At the MACE-MPA-0+D3(BJ) (machine-learned potential) level, Ga3InSe2S2 (space group No. 156) shows an elastic constant C44 of 14.42 GPa. According to DFT-PBEsol, the (010) surface of Fe2SiP (space group Pmc21) (17.7 Å film) (remark: doubtful) has a surface energy of 3.5 J/m².